First-principles data

r2SCAN with HSE06 band edges run on baddeleyite-type HfO2, C at an interstitial site (C_i), optimal growth conditions for doping, C at 0 eV on a chemical-potential scale where the pure element is 0 (remark: a lower state may be missing; not checked against measurements) finished: defect formation energy at the valence band maximum (q = -1) = 9.60 eV, defect formation energy at the valence band maximum (q = -2) = 13.03 eV